formula	case	functional	remark	XPS chemical shift of Hf 4f7/2 from the substrate component [eV]
hydroxyl-covered monoclinic HfO₂(1̄11) with OH densities of 2.3 nm⁻² (terminal) and 2.3 nm⁻² (bridging)	Hf atom (in C9H24HfN3; bonded to 3 N, and to 2 O of the surface) of the adsorbed product of the step O-H* + Hf(NEtMe)4 → O-Hf(NEtMe)3* + HNEtMe, coverage 0.76 per nm²	PBEsol ΔSCF on r2SCAN+rVV10 geometries	its lab check passed, but had no case like this; the product may have lower forms; less sure for a transition metal in a compound	-0.65